When ZrSSe [P3m1] is calculated with optB88-vdW, the Voigt–Reuss–Hill shear modulus is 23.73 GPa, the Young's modulus E in the Hill approximation is 58.69 GPa, the C11 is 124.1 GPa, the C12 is 27.37 GPa and the C13 is 11.17 GPa.
When CoMo3 [Immm] is calculated with EAM (force field) (remark: not the ground state), the Voigt–Reuss–Hill shear modulus is 90.79 GPa, the Young's modulus E in the Hill approximation is 233.9 GPa, the VRH Poisson's ratio is 0.288, the isotropic aggregate VP is 5.633 km/s, the transverse wave speed cT in a polycrystalline solid is 3.072 km/s and the ΘD (elastic) is 414.0 K.
When TiWRuCu [P4mm] is calculated with PET-OMat-S (machine-learned potential), the Voigt–Reuss–Hill shear modulus is 48.92 GPa, the Young's modulus E in the Hill approximation is 135.9 GPa, the C11 is 214.8 GPa, the C12 is 198.7 GPa, the C13 is 183.3 GPa and the C33 is 281.5 GPa.
We ran PET-OMAD-S+D3(BJ) (machine-learned potential) on Al2SbAs [Ima2] and found that its Voigt–Reuss–Hill shear modulus is 31.61 GPa, its Young's modulus E in the Hill approximation is 80.97 GPa, its ω_max(Γ) of the simulation cell is 371.1 1/cm and its ΔE vs. P-4m2 order is 4.234 meV per atom.
We ran PET-MAD-S 1.6 (machine-learned potential) on Na [Im-3m] and found that its Voigt–Reuss–Hill shear modulus is 3.40 GPa, its Young's modulus E in the Hill approximation is 9.02 GPa, its C11 is 10.63 GPa, its C12 is 7.75 GPa, its C44 is 5.95 GPa and its VRH Poisson's ratio is 0.327. Experimentally, it has a shear modulus of 2.53 GPa, a Young's modulus of 6.8 GPa (bcc), a C11 of 7.6 GPa (single crystal), a C12 of 6.25 GPa (single crystal, 298 K), a C44 of 4.19 GPa (single crystal, 299 K, adiabatic) and a Poisson's ratio of 0.34.
We ran SevenNet-l3i5 (machine-learned potential) on PtCoGeSi [Pm] and found that its Voigt–Reuss–Hill shear modulus is 41.92 GPa and its Young's modulus E in the Hill approximation is 115.3 GPa.
When Ge4S7Se [R3m] is calculated with PET-OMAD-S (machine-learned potential), the Voigt–Reuss–Hill shear modulus is 36.61 GPa, the Young's modulus E in the Hill approximation is 90.07 GPa, the C11 is 110.2 GPa, the C12 is 30.49 GPa, the C13 is 24.37 GPa and the C33 is 121.7 GPa.
When HfGeO4 [P-421m] is calculated with MACE-MPA-0 (machine-learned potential), the Voigt–Reuss–Hill shear modulus is 99.79 GPa, the Young's modulus E in the Hill approximation is 254.1 GPa, the C11 is 239.8 GPa, the C12 is 153.2 GPa, the C13 is 129.7 GPa and the C33 is 408.2 GPa.
When hafnium cobalt nickel silicide (Hf2CoNi3Si4) [C222] is calculated with SevenNet-l3i5 (machine-learned potential), the Voigt–Reuss–Hill shear modulus is 53.96 GPa, the Young's modulus E in the Hill approximation is 148.5 GPa, the VRH Poisson's ratio is 0.376, the isotropic aggregate VP is 5.615 km/s, the transverse wave speed cT in a polycrystalline solid is 2.504 km/s and the ΘD (elastic) is 352.4 K.
We ran DFT-PBE on Ga2AlAs3 [I-4m2] (on the lattice of In2AlAs3) and found that its Voigt–Reuss–Hill shear modulus is 32.31 GPa, its Young's modulus E in the Hill approximation is 70.73 GPa, its C11 is 75.45 GPa, its C12 is 0.39 GPa, its C13 is 11.53 GPa and its C33 is 63.89 GPa.
When InGaPAs [R3m] is calculated with DFT-PBE, the Voigt–Reuss–Hill shear modulus is 34.76 GPa, the Young's modulus E in the Hill approximation is 87.24 GPa, the C11 is 111.0 GPa, the C12 is 36.07 GPa and the C13 is 29.52 GPa.
We ran PET-OMat-S (machine-learned potential) on CuGeP2 [I-42d] and found that its Voigt–Reuss–Hill shear modulus is 21.03 GPa, its Young's modulus E in the Hill approximation is 58.12 GPa, its C11 is 95.17 GPa, its C12 is 81.65 GPa, its C13 is 70.19 GPa and its C33 is 103.1 GPa.
We ran EAM (force field) on Cu7Co [Pmmm] and found that its Voigt–Reuss–Hill shear modulus is 51.26 GPa and its Young's modulus E in the Hill approximation is 136.4 GPa.
We ran PET-OMat-S (machine-learned potential) on Re3Co3Pt2 intermetallic [Amm2] and found that its Voigt–Reuss–Hill shear modulus is 118.3 GPa and its Young's modulus E in the Hill approximation is 306.6 GPa.
We ran MACE-MPA-0+D3(BJ) (machine-learned potential) on cadmium telluride (CdTe2) [Pa-3] and found that its Voigt–Reuss–Hill shear modulus is 14.06 GPa, its Young's modulus E in the Hill approximation is 37.95 GPa, its C11 is 63.48 GPa, its C12 is 31.26 GPa, its C44 is 12.84 GPa and its VRH Poisson's ratio is 0.349.
We ran DFT-PBE on cubic perovskite LaAlO3 and found that its Voigt–Reuss–Hill shear modulus is 129.3 GPa, its Young's modulus E in the Hill approximation is 317.1 GPa, its C11 is 329.3 GPa, its C12 is 124.8 GPa and its C44 is 151.3 GPa.
When Cu2AgSn intermetallic [Fm-3m] is calculated with PET-OMat-S (machine-learned potential), the Voigt–Reuss–Hill shear modulus is 17.39 GPa, the Young's modulus E in the Hill approximation is 49.23 GPa, the C11 is 100.6 GPa, the C12 is 95.98 GPa, the C44 is 47.41 GPa and the VRH Poisson's ratio is 0.416.
When P2O3 [Fd-3m] is calculated with r2SCAN+D3(BJ), the Voigt–Reuss–Hill shear modulus is 5.61 GPa, the Young's modulus E in the Hill approximation is 14.00 GPa, the C11 is 14.08 GPa, the C12 is 6.83 GPa and the C44 is 7.52 GPa.
We ran SevenNet-0 (machine-learned potential) on rubidium tin oxide (Rb2Sn2O5) [P4/mmm] and found that its Voigt–Reuss–Hill shear modulus is 38.07 GPa, its Young's modulus E in the Hill approximation is 97.88 GPa, its C11 is 149.5 GPa, its C12 is 109.6 GPa, its C13 is 31.31 GPa and its C33 is 95.36 GPa.
When WMoCSi [P3m1] is calculated with MACE-MPA-0 (machine-learned potential), the Voigt–Reuss–Hill shear modulus is 85.94 GPa, the Young's modulus E in the Hill approximation is 229.5 GPa, the C11 is 344.3 GPa, the C12 is 159.0 GPa, the C13 is 187.1 GPa and the C33 is 334.5 GPa.
We ran r2SCAN+D3(BJ)-ATM on Sn3Ge3N8 [R-3m] and found that its Voigt–Reuss–Hill shear modulus is 143.1 GPa, its Young's modulus E in the Hill approximation is 350.9 GPa, its C11 is 419.4 GPa, its C12 is 115.3 GPa and its C13 is 96.61 GPa.
When hafnium molybdenum nitride (HfMo2N3) [P-6m2] is calculated with MACE-MPA-0 (machine-learned potential), the Voigt–Reuss–Hill shear modulus is 152.1 GPa, the Young's modulus E in the Hill approximation is 394.9 GPa, the C11 is 494.2 GPa, the C12 is 209.3 GPa, the C13 is 225.4 GPa and the C33 is 648.6 GPa.
We ran EAM (force field) on NiCu2Al intermetallic [R-3m] and found that its Voigt–Reuss–Hill shear modulus is 26.96 GPa, its Young's modulus E in the Hill approximation is 72.46 GPa, its C11 is 124.7 GPa, its C12 is 56.23 GPa, its C13 is 43.54 GPa and its C33 is 160.9 GPa.
When CoNi2Sn6 intermetallic [I4/mmm] is calculated with SevenNet-0 (machine-learned potential), the Voigt–Reuss–Hill shear modulus is 19.93 GPa, the Young's modulus E in the Hill approximation is 55.35 GPa, the C11 is 109.2 GPa, the C12 is 76.62 GPa, the C13 is 64.41 GPa and the C33 is 118.0 GPa.
When AuAlSSe [Cc] is calculated with PET-MAD-S 1.6+D3(BJ) (machine-learned potential), the Voigt–Reuss–Hill shear modulus is 18.72 GPa, the Young's modulus E in the Hill approximation is 47.37 GPa, the VRH Poisson's ratio is 0.265, the isotropic aggregate VP is 3.063 km/s, the transverse wave speed cT in a polycrystalline solid is 1.731 km/s and the ΘD (elastic) is 203.8 K.
When 1T-HfSe2 [P-3m1] is calculated with PBE+D3(BJ), the Voigt–Reuss–Hill shear modulus is 27.15 GPa, the Young's modulus E in the Hill approximation is 65.36 GPa, the C11 is 120.7 GPa, the C12 is 23.55 GPa and the C13 is 8.92 GPa.
When InBPAs [R3m] is calculated with PET-OMat-S+D3(BJ) (machine-learned potential), the Voigt–Reuss–Hill shear modulus is 43.58 GPa, the Young's modulus E in the Hill approximation is 110.0 GPa, the C11 is 119.9 GPa, the C12 is 36.60 GPa, the C13 is 50.83 GPa and the C33 is 201.9 GPa.
We ran DFT-PBE on Sc3BSn [Pm-3m] (on the lattice of Sc3BPb) and found that its Voigt–Reuss–Hill shear modulus is 65.71 GPa, its Young's modulus E in the Hill approximation is 153.5 GPa, its C11 is 182.1 GPa, its C12 is 24.38 GPa, its C44 is 58.15 GPa and its VRH Poisson's ratio is 0.168.
We ran PET-MAD-S 1.6 (machine-learned potential) on strontium hafnium oxide (SrHfO3) [Pm-3m] (same cell size and shape as SrTiO3) and found that its Voigt–Reuss–Hill shear modulus is 154.4 GPa, its Young's modulus E in the Hill approximation is 401.1 GPa, its C11 is 695.9 GPa, its C12 is 150.8 GPa, its C44 is 103.5 GPa and its VRH Poisson's ratio is 0.299. As measured, unstrained SrHfO3 (orthorhombic perovskite, Pnma) has a shear modulus of 87.9 GPa (ceramic, 298 K, 91% dense, ultrasonic pulse-echo). As measured, unstrained SrHfO3 (perovskite, Pnma) has a Young's modulus of 220 GPa (polycrystal, 91% dense).
We ran SevenNet-l3i5 (machine-learned potential) on cesium phosphide (Cs3P) [Fm-3m] (under 2 GPa) and found that its Voigt–Reuss–Hill shear modulus is 7.11 GPa, its Young's modulus E in the Hill approximation is 19.39 GPa, its C11 is 26.27 GPa, its C12 is 22.25 GPa, its C44 is 15.38 GPa and its VRH Poisson's ratio is 0.363.
When Ga2NAs [P3m1] is calculated with MACE-MPA-0 (machine-learned potential), the Voigt–Reuss–Hill shear modulus is 32.86 GPa, the Young's modulus E in the Hill approximation is 86.40 GPa, the C11 is 114.6 GPa, the C12 is 55.20 GPa, the C13 is 53.07 GPa and the C33 is 153.0 GPa.
We ran PET-MAD-S 1.6 (machine-learned potential) on lutetium aluminum carbide (LuAl3C3) [P63/mmc] and found that its Voigt–Reuss–Hill shear modulus is 139.9 GPa, its Young's modulus E in the Hill approximation is 320.0 GPa, its C11 is 338.3 GPa, its C12 is 67.53 GPa, its C13 is 59.61 GPa and its C33 is 301.1 GPa.